Calculated properties

InNi₄Sb (Cmcm) / DFT (r2SCAN) / colour CIELAB (L*): 80 / colour CIELAB (a*): 1 / colour CIELAB (b*): 9 / colour CIELAB (C*): 9
BaMo₂O₁₆P₄ (P2₁/c) / r²SCAN+U shifted to the HSE06 gap / refractive index at 589 nm (at 17° from c): 1.80 / refractive index at 589 nm (along b): 1.85 / refractive index at 589 nm (at 22° from a): 1.94
Cs₂KCoC₆N₆ (P2₁/c) / DFT (r2SCAN) / bulk over shear modulus: 2.91 / longitudinal sound speed: 3.17 km/s / transverse sound speed: 1.54 km/s / mean sound speed: 1.73 km/s / Debye temperature: 185 K / minimum lattice thermal conductivity: 0.45 W/(m K)
Ni₂Mg₃La (C2/m) / DFT (r2SCAN) / permittivity at 633 nm (ε1): -6.8 / permittivity at 633 nm (ε2): 20
NaNbO₃ (sodium metaniobate) (Pmn2₁) / DFT (r2SCAN) / electron mass (along a): 0.42 m_e / electron mass (along c): 1.0 m_e / electron mass (along b): 1.2 m_e
CuFeGe (P4/nmm) / DFT (r2SCAN) / resistivity times mean free path along worst axis: 12.1 ×10⁻¹⁶ Ω m² / spin polarisation of current: 48 %
Sn₂AuLa₅ (Pbam) / DFT (r2SCAN) / states at the Fermi level: 0.61 per eV per atom
SnInIr (F4̄3m) / DFT (r2SCAN) / shear modulus: 37.6 GPa / Young's modulus: 103 GPa / Poisson ratio: 0.36 / density: 11.1 g/cm³ / hydrostatic bulk modulus: 126 GPa / universal anisotropy index: 0.01
ZrSc₂N₃ (P3̄m1) / DFT (r2SCAN) / wavelength (dip in reflectance): 570 nm / reflectance (dip in reflectance): 3 %
Sn₃Pt₂MgBa₂ (Cm) / DFT (r2SCAN) / plasma frequency: 3.05 eV / rms Fermi velocity: 5.07 ×10⁵ m/s / resistivity times mean free path: 29.3 ×10⁻¹⁶ Ω m² / lowest plasma frequency: 2.36 eV / highest plasma frequency: 3.97 eV / resistivity times mean free path along best axis: 17.2 ×10⁻¹⁶ Ω m²
KW6O14(PO4)2 (Pm) / r²SCAN+U / states at the Fermi level: 0.044 per eV per atom
UFeCsN₃ (P2₁/m) / DFT (r2SCAN) / mean electron mass: 13.00 m_e